Calculated properties

According to LDA, the trigonal Ge5Si2C(11-20) surface [P3m1, no. 156] (d_slab = 5.6 Å) has a surface energy of 0.91 J/m2.